bare Mo(110) surface, ordered monolayer of the phosphonic acid C12H24F3O3P (R-PO(OH)2 → RPO3H* + ½ H2, R = 12,12,12-trifluorododecyl), 3.58 molecules per nm², 1 per cell by rev-vdW-DF2 (remark: this kind of calculation missed its lab check; such tilts were far too large) -> inclination of the molecular tails to the surface normal 50 deg
bare (101)-oriented anatase TiO2 substrate, ordered monolayer of the phosphonic acid C12H11O3P (R-PO(OH)2 → RPO3H* + H*, R = biphenyl-4-yl, H* on a surface anion), 2.58 molecules per nm², 1 per cell by rev-vdW-DF2 (remark: this kind of calculation missed its lab check; such tilts were far too large) -> inclination of the molecular tails to the surface normal 46 deg
clean (111) facet of Cu2O, ordered monolayer of the amine C12H27N (R-NH2 → RNH2*, R = dodecyl), 3.23 molecules per nm², 1 per cell by rev-vdW-DF2 (remark: this kind of calculation missed its lab check; such tilts were far too large; a non-stoichiometric surface may be more stable; includes a rearrangement of the surface) -> inclination of the molecular tails to the surface normal 53 deg
bare Cu(111) surface, ordered monolayer of the amine C10H6F17N (R-NH2 → RNH2*, R = 1H,1H,2H,2H-perfluorodecyl), 2.6 molecules per nm², 1 per cell by rev-vdW-DF2 (remark: this kind of calculation missed its lab check; such tilts were far too large) -> inclination of the molecular tails to the surface normal 49 deg
clean monoclinic HfO2(-111), ordered monolayer of the amine C10H6F17N (R-NH2 → RNH2*, R = 1H,1H,2H,2H-perfluorodecyl), 2.29 molecules per nm², 1 per cell by rev-vdW-DF2 (remark: this kind of calculation missed its lab check; such tilts were far too large) -> inclination of the molecular tails to the surface normal 56 deg
bare W(110) surface, ordered monolayer of the thiol C11H24OS (R-SH → RS* + ½ H2, R = 11-hydroxyundecyl), 4.72 molecules per nm², 1 per cell by rev-vdW-DF2 (remark: this kind of calculation missed its lab check; such tilts were far too large) -> inclination of the molecular tails to the surface normal 35 deg
clean (100) facet of TiN, ordered monolayer of the thiol C11H24S (R-SH → RS* + ½ H2, R = undecyl), 3.74 molecules per nm², 1 per cell by rev-vdW-DF2 (remark: this kind of calculation missed its lab check; such tilts were far too large) -> inclination of the molecular tails to the surface normal 53 deg
clean monoclinic WO3(001), ordered monolayer of the thiol C11H24S (R-SH → RS* + H*, R = undecyl, H* on a surface anion), 1.84 molecules per nm², 1 per cell by rev-vdW-DF2 (remark: this kind of calculation missed its lab check; such tilts were far too large; protons moved, so the layer isn't quite the equation's product) -> inclination of the molecular tails to the surface normal 70 deg
bare Co(0001) surface, ordered monolayer of the phosphonic acid C11H23O3P (R-PO(OH)2 → RPO3H* + ½ H2, R = undec-10-enyl), 3.81 molecules per nm², 1 per cell by rev-vdW-DF2 (remark: this kind of calculation missed its lab check; such tilts were far too large) -> inclination of the molecular tails to the surface normal 51 deg
bare Ru(0001) surface, ordered monolayer of the carboxylic acid C9H18O2 (R-COOH → RCOO* + ½ H2, R = octyl), 5.29 molecules per nm², 1 per cell by rev-vdW-DF2 (remark: this kind of calculation missed its lab check; such tilts were far too large) -> inclination of the molecular tails to the surface normal 23 deg
bare (0001) surface of α-Al2O3, ordered monolayer of the phosphonic acid C10H6F17O3P (R-PO(OH)2 → RPO3H* + H*, R = 1H,1H,2H,2H-perfluorodecyl, H* on a surface anion), 2.56 molecules per nm², 1 per cell by rev-vdW-DF2 (remark: this kind of calculation missed its lab check; such tilts were far too large; protons moved, so the layer isn't quite the equation's product; includes a rearrangement of the surface) -> inclination of the molecular tails to the surface normal 51 deg
bare Ni(111) surface, ordered monolayer of the thiol C4H10S (R-SH → RS* + ½ H2, R = butyl), 3.85 molecules per nm², 1 per cell by rev-vdW-DF2 (remark: this kind of calculation missed its lab check; such tilts were far too large) -> inclination of the molecular tails to the surface normal 59 deg
β-Si3N4(0001) with OH at 6.0 × 10¹⁴ cm⁻² and NH at 6.0 × 10¹⁴ cm⁻², ordered monolayer of the aminosilane C22H49NSi (O-H* + R-SiMe2(NMe2) → O-SiMe2R* + HNMe2, R = octadecyl), 2 molecules per nm², 1 per cell by rev-vdW-DF2 (remark: this kind of calculation missed its lab check; such tilts were far too large) -> inclination of the molecular tails to the surface normal 68 deg
(101) surface of α-cristobalite SiO2 with a single-silanol density of 4.9 nm⁻², ordered monolayer of the silanetriol C10H7F17O3Si (O-H* + R-Si(OH)3 → O-Si(OH)2R* + H2O, R = 1H,1H,2H,2H-perfluorodecyl), 2.45 molecules per nm², 1 per cell by rev-vdW-DF2 (remark: this kind of calculation missed its lab check; such tilts were far too large; the silanes aren't cross-linked) -> inclination of the molecular tails to the surface normal 50 deg
clean monoclinic ZrO2(-111), ordered monolayer of the sulfonic acid C12H26O3S (R-SO3H → RSO3* + H*, R = dodecyl, H* on a surface anion), 2.25 molecules per nm², 1 per cell by rev-vdW-DF2 (remark: this kind of calculation missed its lab check; such tilts were far too large) -> inclination of the molecular tails to the surface normal 67 deg
bare Ag(111), ordered monolayer of the thiol C12H26S (R-SH → RS* + ½ H2, R = dodecyl), 4.63 molecules per nm², 1 per cell by rev-vdW-DF2 (remark: this kind of calculation missed its lab check; without the metal adatoms that real thiolates bind; such tilts were far too large) -> inclination of the molecular tails to the surface normal 37 deg